- one Fe atom on free-standing pristine monolayer 1H-WS2: RPBE on r2SCAN+rVV10 geometries (remark: the same calculation in r2SCAN+rVV10 missed its lab check) binding energy at the global-minimum site with respect to the free atom, positive if bound 1.21 eV, transition-state energy relative to the isolated atom, for passage through the sheet 1.75 eV
- the gas-phase dissociation BH2(NHtBu) → BH2 + NHtBu: CCSD(T)//ωB97X-D3(BJ) (remark: not checked against measurements) 0 K bond dissociation energy 5.84 eV